* RuTlF6(11-20) surface [R-3m, No. 166], 15.5 Å thin film: SCAN+rVV10 EA 6.72 eV
* BaCd(1 1 0) surface [Pm-3m, No. 221], 5.9 Å thin film: r²SCAN mean distance to the closest neighbouring atom 3.426 Å, z_max − z_min of the slab's atomic positions 3.185 Å, separation of the closest pair of atoms 3.426 Å